DFT results

PBEsol+D3(BJ) predicts that Ga substituting for Hg in HgGeSe (P3m1) (25% Ga) has a density of states within about 0.4 eV of the Fermi energy of 0.302 states/eV per atom.

PBEsol0 predicts that monoclinic Na$_{7}$PbLi$_{8}$S$_{8}$ (Cm) (middle pair) has a calculated ε(lowest unoccupied) − ε(highest occupied) of 2.228 eV.

PET-OMat-S+D3(BJ) (machine-learned potential) predicts that a (110)-oriented surface of orthorhombic NiTeO$_{4}$ (Imma) (6.4 Å film) (remark: not the ground state) has a surface energy γ of 0.88 J/m².

HSE12s gives WMo2S5Te (Cm) a calculated bandgap energy of 1.28 eV.